We ran r2SCAN molecular dynamics on one impact of a neutral 25 eV F atom on rearranged form of amorphous SiO2 with F (incident along the normal, on a line that passes 0.56 Å from F 1.4 Å below the top and 0.92 Å from Si 2.3 Å below the top, slab at 0 K, depths below the host's highest atom, negative above it) (remark: one trajectory, not a mean; a learned potential made the glass) and found that its kinetic energy of the slab (at 41.7 fs) is 16.23 eV, its kinetic energy of the slab (at 100.2 fs) is 5.97 eV, its kinetic energy of the slab (at 143.5 fs) is 7.32 eV, its kinetic energy of the slab (at 160.8 fs) is 7.79 eV and its kinetic energy of the slab (at 220.7 fs) is 6.02 eV.